Simulation summary

PtSnS3 [Pnma]; r²SCAN+rVV10; shear modulus: 23.6 GPa; Young's modulus: 59.3 GPa; Poisson ratio: 0.25; density: 6.58 g/cm³; hydrostatic bulk modulus: 34.7 GPa; universal anisotropy index: 3.6
MnTi3Sn2(PO4)6 [R3]; r²SCAN+U; shear modulus: 41.1 GPa; Young's modulus: 96.8 GPa; Poisson ratio: 0.18; density: 3.53 g/cm³; hydrostatic bulk modulus: 48.4 GPa; universal anisotropy index: 0.32
thallium chromate (Tl2CrO4) [Pnma]; DFT (r2SCAN); shear modulus: 8.4 GPa; Young's modulus: 22.9 GPa; Poisson ratio: 0.35; density: 6.93 g/cm³; hydrostatic bulk modulus: 25.7 GPa; universal anisotropy index: 1.3; vs expt.: density = 6.91 g/cm³
Y4Au3Al [Pmm2]; DFT (r2SCAN); shear modulus: 21.8 GPa; Young's modulus: 59.9 GPa; Poisson ratio: 0.38; density: 8.39 g/cm³; hydrostatic bulk modulus: 80.0 GPa; universal anisotropy index: 6.1
MgNiGa2 [Cmcm]; DFT (r2SCAN); shear modulus: 44.2 GPa; Young's modulus: 115 GPa; Poisson ratio: 0.30; density: 6.06 g/cm³; hydrostatic bulk modulus: 94.8 GPa; universal anisotropy index: 0.50
NiPd6Au [P4/mmm]; DFT (r2SCAN); shear modulus: 50.1 GPa; Young's modulus: 137 GPa; Poisson ratio: 0.37; density: 12.5 g/cm³; hydrostatic bulk modulus: 179 GPa; universal anisotropy index: 1.3
Hf2Ti3Sb2 [C2/m]; DFT (r2SCAN); shear modulus: 58.3 GPa; Young's modulus: 148 GPa; Poisson ratio: 0.27; density: 8.70 g/cm³; hydrostatic bulk modulus: 107 GPa; universal anisotropy index: 0.91
KSn2 [P6_3/mmc]; DFT (r2SCAN); shear modulus: 16.4 GPa; Young's modulus: 41.6 GPa; Poisson ratio: 0.27; density: 4.91 g/cm³; hydrostatic bulk modulus: 30.2 GPa; universal anisotropy index: 0.01